First-principles data

- CNTi2 (I4_1/amd), Cd_C, ordered phase of the alloy: RPBE on r2SCAN geometries (remark: not checked against measurements) solution energy (against bulk Cd and diamond) 7.41 eV
- MoP (P-6m2), F_i, most favorable position, F surrounded by 3 Mo and 6 P atoms, with respect to F in gaseous F2: PBEsol on rescaled r2SCAN geometries (remark: not checked against measurements) solution energy (without zero-point energy) 1.13 eV, solution energy (with zero-point energy from r2SCAN) 1.18 eV
- N3Nb4 (I4/mmm), F_i, lowest-energy site, F referenced to HF with H2 as by-product: PBEsol on rescaled r2SCAN geometries (remark: not checked against measurements; the lowest interstitial has a host atom off its site, which may take a high barrier to reach) solution energy (without zero-point energy) 1.81 eV, solution energy (with zero-point energy from r2SCAN) 1.74 eV
- Al3Ti (I4/mmm), He_i, preferred site, He with 1 Ti and 4 Al as neighbors, referenced to gas-phase He: RPBE on rescaled r2SCAN geometries (remark: not checked against measurements) solution energy (without zero-point energy) 3.48 eV, solution energy (with zero-point energy from r2SCAN) 3.59 eV
- RuTi (Pm-3m), Mn_Ru: PBEsol on r2SCAN geometries (remark: not checked against measurements) solution energy (against bulk Mn and bulk Ru) 0.64 eV
- WSi2 (I4/mmm), Ga on W's site: PBEsol on r2SCAN geometries (remark: not checked against measurements; may not be converged with the cell's size) solution energy (against bulk Ga and bulk W) 4.29 eV
- amorphous ZrSiO4 network, one triplet O2 molecule, energetically preferred site in one glass model, centered 2.43 Å from the nearest atom of the unperturbed network, closest approach O–O at 2.44 Å: PBE0-D3(BJ) on r2SCAN+rVV10 geometries (remark: not checked against measurements; a learned potential made the glass; the search can miss sites where the gas takes an electron or reacts) solution energy (from the free gas, negative if bound) 0.34 eV
- lithium interstitial in amorphous TaB2, relaxed from the largest voids, site-averaged: PBEsol on r2SCAN geometries (remark: not checked against measurements; a learned potential made the glass; the glass settled further at some sites) solution energy (against bulk Li) -0.29 eV